Calculated properties

Ti3ZnN (Cmcm) by r2SCAN meta-GGA -> bulk modulus K 160 GPa
Y2MoFe3 (P6_3/mmc) by GGA-PBEsol -> bulk modulus K 130 GPa
Ga2TeSe (Cm) by r2SCAN+rVV10 -> bulk modulus K 28 GPa
FeCN3H6S2 (P-1) by r2SCAN+rVV10 -> bulk modulus K 20 GPa
CoAl(B3O7)(OH) (Pna2_1) by r2SCAN meta-GGA -> bulk modulus K 36 GPa
AgMnF6 (P-1) by r2SCAN+U -> bulk modulus K 34 GPa
ScCr2W2O3F9 (R32) by r2SCAN+U -> bulk modulus K 75 GPa
MnIn2Te3Se (Pmm2) by r2SCAN+rVV10 -> bulk modulus K 27 GPa
CrCoP (Pnma) by r2SCAN meta-GGA -> bulk modulus K 175 GPa
Hg3AsS4Cl (P6_3mc) by r2SCAN+rVV10 -> bulk modulus K 36 GPa
Ga4AlAs5 (I-4) by r2SCAN meta-GGA -> bulk modulus K 73 GPa
Co2MnSi (Imm2) by r2SCAN meta-GGA -> bulk modulus K 168 GPa